Simulation summary

Crystal & Space group & System & Method & Result & experimental value \\
\hline
ordered Zn₀.₈Hg₀.₂Te & #44 & - & DFT (PBE) & mh* (harmonic average over directions) 0.134 m₀; VRH shear modulus G 20.12 GPa; E_VRH 52.01 GPa; Poisson's ratio (Hill) 0.293; polycrystalline longitudinal sound velocity 3.404 km/s & - \\
ordered Sc₀.₇₅In₀.₂₅N & #166 & +1.6% biaxial strain in the (0001) plane & PET-MAD-S 1.6 (machine-learned potential) & mean atomic volume 11.9 A^3/atom & - \\
HfTiSi2O8 & Pm & -1% biaxial strain in the (001) plane & PET-MAD-S 1.6 (machine-learned potential) & mean atomic volume 9.5 A^3/atom & - \\
niobium(IV) carbide & #187 & - & DFT (PBEsol) & density 7.709 g/cm^3; average nearest-neighbour interatomic distance 2.255 Å; unit cell dimension a 3.023 Å; length of lattice vector c 2.856 Å; average C-site bond length (6 nearest neighbors) 2.255 Å & NbC (cubic, Fm-3m): density 7.82 g/cm³ (theoretical (fully dense)) \\